First-principles data

Sn3SSeTe [#5], C2 atomic arrangement with 71% mixed pairs; r2SCAN; ΔE relative to the Imm2 configuration -6.286 meV/atom
In3Al2BAs6 [#156]; PBEsol; formation enthalpy -0.07 eV per atom
Ag2MgSiO4 [#82]; DD-RSH-CAM; computed electronic band gap 3.75 eV
Pb2VO4 [#139]; HSE06; largest local spin magnetic moment μ_spin 1.114 μB